Simulation summary

Q: What does PBE0-D3(BJ)//ωB97X-D3(BJ) give for the gas-phase dissociative electron attachment e⁻ + HfCpF → HfCp + F⁻ (remark: not checked against measurements)?
A: The thermochemical reaction threshold ΔE(0 K) is 3.60 eV.

Q: What does r2SCAN-D4//ωB97X-D3(BJ) give for the gas-phase dissociative ionization e⁻ + Ru(acac)(CO) → Ru(CO) + acac⁺ (rearranged) + 2 e⁻ (acac: acetylacetonato) (remark: not checked against measurements)?
A: The thermochemical reaction threshold ΔE(0 K) is 12.31 eV.

Q: What does B2GP-PLYP-D3(BJ)//ωB97X-D3(BJ) give for O⁻ production by DEA to gas-phase PbOCl with PbCl as the neutral fragment (remark: not checked against measurements)?
A: The thermochemical reaction threshold ΔE(0 K) is 1.20 eV.

Q: What does r2SCAN-D4//ωB97X-D3(BJ) give for the gas-phase dissociative electron attachment e⁻ + SiCl(OMe)3 → SiCl(OMe)2 + OCH3⁻ (remark: not checked against measurements)?
A: The thermochemical reaction threshold ΔE(0 K) is 3.49 eV.

Task: estimate the B2GP-PLYP-D3(BJ)//ωB97X-D3(BJ) result for the gas-phase electron-impact dissociative ionization CH2NH2 + e⁻ → CH2⁺ + NH2 + 2e⁻ (parent molecule: aminomethyl radical) (remark: not checked against measurements).
Answer: thermochemical reaction threshold ΔE(0 K) 14.55 eV

Task: estimate the CCSD(T)//ωB97X-D3(BJ) result for dissociative electron ionisation of an isolated N2H4 molecule giving neutral N2H3, H⁺ and 2 outgoing electrons (parent molecule: hydrazine).
Answer: thermochemical reaction threshold ΔE(0 K) 17.07 eV

Task: estimate the ωB97M-V//ωB97X-D3(BJ) result for the gas-phase ion-pair formation e⁻ + Nb(NtBu)Br3 → NbBr3⁻ + NtBu⁺ (rearranged) + e⁻ (remark: not checked against measurements; the double hybrid and the other functionals disagree).
Answer: thermochemical reaction threshold ΔE(0 K) 9.09 eV

Q: What does ωB97M-V//ωB97X-D3(BJ) give for the gas-phase ion-pair formation e⁻ + i-C3F7 → CF3CCF3⁺ (rearranged) + F⁻ + e⁻ (parent molecule: heptafluoroisopropyl radical) (remark: not checked against measurements)?
A: The thermochemical reaction threshold ΔE(0 K) is 9.80 eV.

Q: What does PBE0-D3(BJ)//ωB97X-D3(BJ) give for the gas-phase ion-pair formation e⁻ + TeO2Cl2 → TeO2Cl⁺ (rearranged) + Cl⁻ + e⁻ (remark: not checked against measurements)?
A: The thermochemical reaction threshold ΔE(0 K) is 8.26 eV.

Q: What does PBE0-D3(BJ)//ωB97X-D3(BJ) give for the gas-phase dissociative ionization e⁻ + GeH3Ph → GeH2Ph⁺ + H + 2 e⁻ (remark: not checked against measurements)?
A: The thermochemical reaction threshold ΔE(0 K) is 10.15 eV.

Task: estimate the B2GP-PLYP-D3(BJ)//ωB97X-D3(BJ) result for the gas-phase dissociative electron attachment e⁻ + SiF2(NHMe) → SiF(NHMe) + F⁻ (remark: not checked against measurements).
Answer: thermochemical reaction threshold ΔE(0 K) 1.14 eV

Q: What does r2SCAN-D4//ωB97X-D3(BJ) give for Br⁻ production by DEA to gas-phase SFBr with SF as the neutral fragment (remark: not checked against measurements)?
A: The thermochemical reaction threshold ΔE(0 K) is -0.94 eV.

Q: What does r2SCAN-D4//ωB97X-D3(BJ) give for the reaction SbCl2(NCO)(g) + e⁻ → SbCl2⁺(g) + NCO(g) + 2e⁻ (remark: not checked against measurements)?
A: The thermochemical reaction threshold ΔE(0 K) is 11.59 eV.

Q: What does PBE0-D3(BJ)//ωB97X-D3(BJ) give for the gas-phase dissociative ionization e⁻ + GaCl2(NMe3) → GaCl(NMe3)⁺ + Cl + 2 e⁻ (remark: not checked against measurements)?
A: The thermochemical reaction threshold ΔE(0 K) is 10.29 eV.

Q: What does ωB97M-V//ωB97X-D3(BJ) give for the gas-phase ion-pair formation e⁻ + RhCp(CO)(py) → Rh(CO)(py)⁺ + Cp⁻ + e⁻ (py: pyridine) (remark: not checked against measurements; a ground state's spin is unsure)?
A: The thermochemical reaction threshold ΔE(0 K) is 7.60 eV.

Q: What does B2GP-PLYP-D3(BJ)//ωB97X-D3(BJ) give for F⁻ production by DEA to gas-phase SiF2(NCO) with SiF(NCO) as the neutral fragment (remark: not checked against measurements)?
A: The thermochemical reaction threshold ΔE(0 K) is 1.31 eV.